Calculated properties

ZrLu<sub>2</sub>CaTe<sub>6</sub> in C2/m, no. 12 (start: r²SCAN, carriers: electrons) was studied in G0W0@r²SCAN, with spin-orbit coupling where it matters, averaged at 300 K, over all directions, where its mean electron mass by G0W0 equals 0.53 mₑ.

Within G0W0@r²SCAN, with spin-orbit coupling where it matters, averaged at 300 K, over all directions, AlGa<sub>3</sub>Sm<sub>4</sub>Sr<sub>4</sub>O<sub>16</sub> in P-1, no. 2 (start: r²SCAN, carriers: both) (remark: without spin-orbit coupling) is found to have a mean electron mass by G0W0 of 0.63 mₑ and a mean hole mass by G0W0 of 2.07 mₑ.

Within G0W0@r²SCAN, with spin-orbit coupling where it matters, averaged at 300 K, over all directions, pyrochlore Pt<sub>2</sub>Tl<sub>2</sub>O<sub>7</sub> (start: r²SCAN, carriers: both) is found to have a mean electron mass by G0W0 of 0.48 mₑ and a mean hole mass by G0W0 of 1.45 mₑ.